Calculated properties

crystal & space group & case & functional & remark & result \\
\hline
CuCrSnTe4 & Imma & - & r²SCAN & - & maximum magnetic moment on an individual atom 3.16 μ_B; volume magnetization μ$_{0M}$ 0.00 T; magnitude of the spin polarization at the Fermi level 0.00 %; E(lowest non-FM order) − E(FM) -10 meV per magnetic atom \\
Mg$_3$Ni$_3$MnO$_8$ & #12 & - & r2SCAN+U & - & cell volume per atom 9.7 A^3/atom \\
Ba$_2$CaSeO$_6$ & #225 & - & r²SCAN & - & cell volume per atom 13.8 A^3/atom \\
Sr$_3$AlO$_4$F & #140 & - & r²SCAN & - & ρ 4.86 g cm⁻³; decomposition energy (negative if stable) -20 meV/atom; E$_{coh}$ per atom 5.71 eV atom⁻¹ \\
Si$_2$Se & #63 & - & r2SCANh & - & computed min. direct gap 0.59 eV; ρ 3.18 g cm⁻³ \\
Co$_4$GaGe$_3$ & #146 & - & PBEsol+DMFT at 600 K with a fixed double counting, paramagnetic & - & E$_g$ (DMFT, paramagnetic) 0.0 eV; DFT+DMFT mass enhancement factor 1.56; DMFT Sommerfeld coefficient per mole of formula units 30.9 mJ/(mol K²); equal-time local moment from DMFT 1.387 μ_B; local magnetic moment at long times in dynamical mean-field theory 0.28 μ_B \\
GdNi$_2$B$_2$ & #139 & - & r²SCAN & - & shear modulus μ 87 GPa; Young modulus 216 GPa \\
Th2Tc2C3 & C2/m & - & r²SCAN & - & heat of formation -0.36 eV atom⁻¹ \\
Ti6PtGa & Pm-3 & (312) surface & r²SCAN & - & WF 3.62 eV \\
Ca3Ni7C2 & R-3m & - & r²SCAN & - & heat of formation -0.14 eV atom⁻¹ \\
Mg$_2$Cd$_3$TeS$_4$ & #5 & - & r²SCAN & - & bulk modulus 55 GPa \\
BaTi(PO$_4$)$_2$ & #164 & - & r²SCAN & - & shear modulus μ 40 GPa; Young modulus 103 GPa \\
CaNiGeN & #129 & - & r2SCAN+DMFT at 600 K & - & share of the density of states projected onto magnetic ions at the poorer gap edge in dynamical mean-field theory (0 if there is no gap or a wide band sets it) 0.00 % \\
Zn$_4$SeS$_3$ & #160 & - & HSE & - & computed min. direct gap 2.72 eV \\
Cs$_2$Bi$_2$O$_5$ & #74 & - & r2SCAN+rVV10 & - & heat of formation -1.33 eV atom⁻¹ \\
Rb3AuPb4 & Pmmn & (110) surface & r²SCAN & may be polar & surface formation energy 0.23 J/m^2 \\
Ta$_3$Al$_2$C & #213 & - & r²SCAN & - & ρ 11.50 g cm⁻³; decomposition energy (negative if stable) -3 meV/atom; E$_{coh}$ per atom 6.97 eV atom⁻¹; DOS at the Fermi level 0.28 per eV per atom \\
vaterite-type ErBO$_3$ & #15 & - & HSE & - & ρ 7.10 g cm⁻³; decomposition energy (negative if stable) -71 meV/atom \\
SrPd$_2$In (10$\bar{1}$3) surface & #194 & - & r²SCAN & - & WF 3.47 eV \\
Pb$_3$CrS$_5$ & #193 & - & r²SCAN & - & ρ 7.01 g cm⁻³; decomposition energy (negative if stable) 130 meV/atom; E$_{coh}$ per atom 3.56 eV atom⁻¹; DOS at the Fermi level 0.06 per eV per atom \\
C2N2S3 & Pnma & - & r2SCAN+rVV10 & - & net magnetic moment μ 0.00 μ_B/atom \\
CoAl$_2$ & #227 & - & r²SCAN & - & bulk modulus 144 GPa \\
Na3TlF6 & P21/c & - & r²SCAN & - & heat of formation -2.61 eV atom⁻¹ \\
MnGa$_2$ (1 0 0) surface & #2 & - & r²SCAN & - & WF 4.48 eV \\